Zr₂WVO₈ [Cmmm, no. 65] (ε_biax = -0.5% in the (001) plane) was studied in PBEsol, where its DOS within ~0.4 eV of EF equals 0.471 states/eV per atom, its spin polarisation near the Fermi level equals 69.15 %, its max. atomic spin moment ms equals 1.654 Bohr magnetons, its strain energy Es equals 0.554 meV/atom and its mean biaxial stress (tension positive) equals -0.907 GPa.
scandium orthoaluminate [R3c, no. 161] (cell parameters taken from InAlO₃) was studied in PBEsol, where its calculated direct band gap equals 4.698 eV.
RhPb₂ [I4/mcm, no. 140] was studied in r2SCAN, where its DOS within ~0.2 eV of EF equals 0.505 states/eV per atom.
Pb₂ZrSnO₆ [I4/m, no. 87] (at a pressure of 8 GPa) was studied in PBEsol, where its average volume per atom equals 13.1 Å³ per atom.
Within PBE, CaS3 [Pmm2] (at 0.5 GPa) is found to have a Fermi velocity averaged over the Fermi surface of 13.03 10⁵ m/s.
GeSi₂C₃ [P6₃mc, no. 186] (ε_biax = -1.6% in the (112̄0) plane) was studied in GFN1-xTB (tight binding), where its harmonic mean of the directional hole effective masses equals 1.255 m_e, its strain energy Es equals 7.978 meV/atom and its mean biaxial stress (tension positive) equals -6.991 GPa.
Within PBEsol, ordered Sr₀.₅Ca₀.₅O [P4/mmm, no. 123] is found to have a formation enthalpy of -2.90 eV atom⁻¹.
Within PBE, Co₄NiSi₁₀ [C2/m, no. 12] is found to have an average volume per atom of 12.9 Å³ per atom.
Within PBEsol, a sheet of VTaAs₂Br₂ (in-plane strain: -1%, biaxial) is found to have a total magnetic moment per atom of 0.19 Bohr magnetons per atom.
InB₂As₃ [P3̄m1, no. 164] (at a pressure of 4.5 GPa) was studied in PBE+D3(BJ), where its unit-cell edge length a equals 3.328 Å, its length of lattice vector c equals 20.21 Å, its density equals 6.190 g/cm³, its mean nearest-neighbour distance equals 2.108 Å and its d_avg (In site to first-shell neighbours) equals 2.357 Å.
In the lab, Ga0.2In0.8P (alloy, F-43m) shows a band gap of 1.54 eV (single crystal, 300 K, direct, absorption). In4GaP5 [Imm2] was studied in PBE+D3(BJ), where its calculated direct band gap equals 0.774 eV.
Within LDA, WSTe [R3m, no. 160] is found to have an average volume per atom of 20.1 Å³ per atom.
Within PBE+D3(BJ), kesterite copper zinc tin selenide [I4̄, no. 82] (ε_biax = +2.4% in the (001) plane) is found to have a strain energy Es of 6.049 meV/atom and a mean biaxial stress (tension positive) of 1.542 GPa.
Within SCAN, delafossite copper aluminum dioxide [R3̄m, no. 166] (remark: doubtful: it includes the strain energy of another functional's geometry) is found to have an energy difference ΔE with respect to the P3m1 phase of -488.7 meV/atom.
Y₃GaN₄ [R3̄m, no. 166] was studied in SevenNet-0 (machine-learned potential), where its C44 equals 67.65 GPa.
BaIn₂ [P4/nmm, no. 129] (ε = -4.5% along [110], all other strain components zero) was studied in r2SCAN, where its lowest ω_opt(Γ) (< 0 if imaginary) equals 50.16 cm-1.
ordered Zr₀.₂₅Hf₀.₇₅Si [Pc, no. 7] was studied in LDA, where its DOS within ~0.4 eV of EF equals 0.286 states/eV per atom.
Within PBEsol, NiFe [P6̄m2, no. 187] (strained +1.5% in shear between [11̄00] and [0001]) is found to have a mean nearest-neighbour distance of 2.471 Å, a shortest Fe nearest-neighbour distance of 2.471 Å and a longest Fe–neighbour distance in the first coordination sphere of 2.506 Å.
Within MACE-MPA-0 (machine-learned potential), Lu₂AsBi [R3̄m, no. 166] is found to have an average volume per atom of 26.3 Å³ per atom.
Within PBE, Mn₅Pd₁₅B [P4mm, no. 99] is found to have an average volume per atom of 14.9 Å³ per atom.
Experimentally, unstrained MnSi (B20, P213) has an ordered moment of 0.4 μB (for Mn, approximate, low-temperature helical phase). Within PBE, B20 manganese silicide (uniaxially strained by -1.6% along [111]) is found to have a DOS within ~0.2 eV of EF of 0.670 states/eV per atom, a spin polarisation near the Fermi level of -32.59 % and a max. atomic spin moment ms of 0.902 Bohr magnetons.
Within PET-MAD-S 1.6 (machine-learned potential), ordered RuP₀.₅As₀.₅ [Pmc2₁, no. 26] (strained +4.5% in shear between [010] and [001]) is found to have a strain energy Es of 6.806 meV/atom and a shearing stress (τ) of 3.054 GPa.
Mn₂PtPd [Pmmm, no. 47] was studied in LDA (VWN), where its total magnetic moment per atom equals 0.00 Bohr magnetons per atom.
zinc blende gallium mononitride [F4̄3m, no. 216] (ε = +1.5% along [111], all other strain components zero) was studied in PBEsol, where its strain energy Es equals 2.996 meV/atom and its uniaxial tensile stress (negative in compression) equals 5.743 GPa.
PtNiGeSi [Pmn2₁, no. 31] (ε_biax = -1.2% in the (001) plane) was studied in PET-OMat-S (machine-learned potential), where its strain energy Es equals 2.949 meV/atom and its mean biaxial stress (tension positive) equals -2.697 GPa.
Within Stillinger-Weber (force field), ordered HgS₀.₅Se₀.₅ [P3m1, no. 156] is found to have an average volume per atom of 26.6 Å³ per atom.
cuprous tetrachloroaluminate [P4̄2c, no. 112] (uniaxially strained by +1% along [001]) was studied in PBEsol (remark: without LO-TO splitting), where its maximum zone-center phonon frequency (no LO-TO splitting) equals 501 cm-1.
As measured, SnS2 (CdI2 type, P-3m1) has a band gap of 2.22 eV (single crystal, 300 K, indirect, allowed transitions, optical absorption). stannic sulfide [P4₂/nmc, no. 137] was studied in B3LYP, where its calculated energy band gap equals 2.26 eV.
Within r2SCAN+D4, RbKCa₂F₆ [Fm3̄m, no. 225] (uniaxially strained by +1% along [001]) (remark: doubtful) is found to have a harmonic mean of the directional hole effective masses of 3.727 m_e.
Measurements on Mg0.5Zn0.5O (alloy) find a band gap of 4.5 eV (film, metastable solid solution). ordered Mg₀.₅Zn₀.₅O [P4̄m2, no. 115] (ε_biax = +1.2% in the (001) plane) was studied in PBE, where its calculated energy band gap equals 1.91 eV.
When RbAlSiO4 (Pna21) is measured, the density is 3.14 g/cm³. Within r2SCAN, RbAlSiO4 [P63] is found to have a density of 3.204 g/cm³, a mean nearest-neighbour distance of 1.843 Å, a unit-cell edge length a of 5.270 Å, a length of lattice vector c of 8.814 Å and an avg. NN distance at the Rb site (9 neighbors) of 3.062 Å.
Within PBEsol, LiNbP₂ [R3̄m, no. 166] is found to have a DOS within ~0.2 eV of EF of 0.402 states/eV per atom and a Fermi velocity averaged over the Fermi surface of 3.994 10⁵ m/s.